Simulation summary

## baddeleyite (ZrO2), point defect Ru_Zr, charge -1, spin 1/2, about C1 symmetry, nucleus: Ru with 6 O at 1.99 to 2.23 Å, part of the defect and with the most spin
PBEsol on HSE06 geometries results
remark: not checked against measurements; the sign means little, as η is near 1
¹⁰¹Ru nuclear quadrupole coupling constant e²qQ/h: 128 MHz

## wurtzite AlN, point defect Ru_Al, charge -1, spin 1, about C3v symmetry, nucleus: Ru with 4 N at 2.11 to 2.13 Å, part of the defect and with the most spin
DD-PBE0 on HSE06 geometries results
remark: not checked against measurements; the ground state is unsure
¹⁰¹Ru nuclear quadrupole coupling constant e²qQ/h: 187 MHz

## α-Al2O3, point defect Ru_i, charge -1, spin 1/2, about C1 symmetry, nucleus: Ru with 4 O at 2.01 to 2.52 Å and 3 Al at 2.19 to 2.28 Å, part of the defect and with the most spin
PBEsol on HSE06 geometries results
remark: not checked against measurements; this charge is never the stable one
¹⁰¹Ru nuclear quadrupole coupling constant e²qQ/h: -117 MHz

## C (Fd-3m), Ru on C's site, charge +1, spin 1/2, about D2d symmetry, nucleus: Ru with 12 C at 1.82 to 2.58 Å, part of the defect and with the most spin
DD-PBE0 on HSE06 geometries results
remark: not checked against measurements
¹⁰¹Ru nuclear quadrupole coupling constant e²qQ/h: 198 MHz